Calculated properties

Formula	Symmetry	Theory	States at the Fermi level per eV per atom of its element (Ta 5d)	States at the Fermi level per eV per atom of its element (Pt 5d)
Ta₃Pt₅ intermetallic	P4/mmm	r²SCAN	0.95	0.21